DFT results

Ba5Bi2OS (P4/mmm)
functional: DFT-r2SCAN
lowest zone-center optical phonon frequency (negative if imaginary): -72.19 cm-1

ordered Cd0.2Hg0.8Se0.6Te0.4 (Imm2)
functional: PET-OMat-S (machine-learned potential)
lowest zone-center optical phonon frequency (negative if imaginary): 18.62 cm-1

KH2I (Pmmn)
functional: DFT-PBEsol
lowest zone-center optical phonon frequency (negative if imaginary): -107.3 cm-1
average ε∞: 2.372
polarization-averaged long-wavelength refractive index: 1.540

Li3Sn (Fm-3m), under an applied pressure of 3 GPa
functional: PET-OMAD-S (machine-learned potential)
lowest zone-center optical phonon frequency (negative if imaginary): 239.8 cm-1

Ta6As5P (P-62m)
functional: DFT-HSE06
lowest zone-center optical phonon frequency (negative if imaginary): 118.1 cm-1

BaScCu2Si2 (P-3m1)
functional: MACE-MPA-0 (machine-learned potential)
lowest zone-center optical phonon frequency (negative if imaginary): 71.19 cm-1

TiIrRhCd (F-43m)
functional: DFT-r2SCAN
lowest zone-center optical phonon frequency (negative if imaginary): 163.1 cm-1

ScWV4 (F-43m)
functional: HSE12
lowest zone-center optical phonon frequency (negative if imaginary): -262.0 cm-1

NbPdS2 (P-6m2)
functional: PET-OMat-S (machine-learned potential)
lowest zone-center optical phonon frequency (negative if imaginary): 79.88 cm-1

KAg2PTe4 (I-42m)
functional: DFT-PBEsol
lowest zone-center optical phonon frequency (negative if imaginary): -33.96 cm-1

CuSiO3 (Pmma), uniaxial strain ε = +1.5% along [010]
functional: rVV10
remark: not the ground state
lowest zone-center optical phonon frequency (negative if imaginary): 46.66 cm-1

Cs2ZnH4 (I4/mmm)
functional: DFT-PBEsol
lowest zone-center optical phonon frequency (negative if imaginary): -322.7 cm-1
average ε∞: 5.068
polarization-averaged long-wavelength refractive index: 2.251
birefringence n∥ − n⊥ relative to the optic axis: -0.261